Compound & Symmetry & Case & Theory & Remark & Result \\
\hline
Ba1 Ca2 F10 Sr2 & R-3m & - & HSE06 & - & computed minimum vertical gap between the valence and conduction bands 8.92 eV \\
inverse trirutile Cr$_{2}$WO$_{6}$ & - & (001) face & r²SCAN & - & meta-GGA (r2SCAN) adsorption energy for *O 0.88 eV; OH adsorption energy (r2SCAN) -0.23 eV; atomic oxygen adsorption energy minus OH adsorption energy from the r²SCAN meta-GGA 1.10 eV \\
Cd2 Mn1 O4 & Pbam & - & r2SCAN+rVV10 & - & maximum local moment m$_{max}$ 2.56 μB; net magnetization 0.00 T; E(lowest non-FM order) − E(FM) -2 meV per magnetic atom \\
B2 FeCo & - & (110) face & r²SCAN & - & r2SCAN energy change on adsorption of H$_{2}$O without dissociation -0.46 eV \\
cubic antiperovskite Ni$_{3}$ZnN & - & - & r²SCAN & - & ΔH$_{f}$ -0.17 eV atom⁻¹ \\
ZnMnAl4Se8 & P-4 & - & HSE06 & - & computed minimum vertical gap between the valence and conduction bands 3.25 eV \\
Ga2SiTe & P-4m2 & - & r2SCAN+rVV10 & - & shear modulus G 36 GPa; Young's modulus E 91 GPa \\
Nb4O5 & P42/nmc & - & r²SCAN & - & D$_{calc}$ 7.02 g/cm3; decomposition energy ΔE$_{d}$ (compound minus competing phases) 14 meV/atom; cohesive energy 6.85 eV atom⁻¹ \\
Tb4TeSe3 & P63/mmc & - & r2SCAN+rVV10 & 4f moments left out & net spin moment 0.00 μB per atom \\
Ca7 F16 La1 & Fm-3m & - & PBE0 & the magnetic order is undecided & net spin moment 0.00 μB per atom \\
Cu1 Ge4 Hf2 & Cmcm & (021) face & r²SCAN & - & surface energy per unit area 1.52 J/m^2 \\
Mn4Al3 & C2/m & - & r²SCAN & - & net spin moment 0.00 μB per atom \\
Sc5As4Te & Immm & - & LDA & - & shear modulus G 60 GPa; Young's modulus E 148 GPa \\
Co1 Ni6 Zr2 & C2/m & - & r²SCAN & - & mean atomic volume 12.7 Å³/atom \\
N1 Ti1 V2 & P4/nmm & (001) face & r²SCAN & on (001), N next to Ti, H to N and Ti & r2SCAN NH$_{3}$* dissociation barrier 0.96 eV; r2SCAN NH$_{3}$(g) dissociative chemisorption barrier 0.25 eV; transition-state (TS) energy for NH$_{3}$ splitting at the r2SCAN level 0.25 eV \\
Mg5Te4Se & P3m1 & - & HSE06 & - & computed minimum vertical gap between the valence and conduction bands 2.71 eV \\